Computed values

HSE06@PBE run on Zr₂RhAuSn₂ in R3m finished: calculated direct band gap = 1.628 eV
revPBE run on cubic perovskite SrNbO₃ finished: total DOS at the Fermi energy = 0.240 states/eV per atom